{"formula": "adsorbate-free m-HfO2(-111)", "case": "ligand transfer O* + MoF6 → O-MoF5* + F*, which hands F to a top Hf atom (originally bonded to 6 O), periodic surface cell, 1.31 nm² in area", "xc": "r2SCAN+rVV10", "TS Bader partial charge on the reacting Hf atom [e]": 2.76, "TS Bader partial charge on the reacting O atom [e]": -1.00, "TS Bader partial charge on the reacting Mo atom [e]": 3.11, "TS Bader partial charge on the reacting F atom [e]": -0.73}